First-principles data

Q: What does DFT-r2SCAN give for Pd₃Gd₇ (P6₃mc)?
A: The R(450 nm) is 48 %, the R(550 nm) is 49 %, the R(633 nm) is 56 % and the R(650 nm) is 57 %.

Task: estimate the DFT-r2SCAN result for La2RhIr4Ge3 (P-4m2).
Answer: R(450 nm) 44 %, R(550 nm) 50 %, R(633 nm) 51 % and R(650 nm) 53 %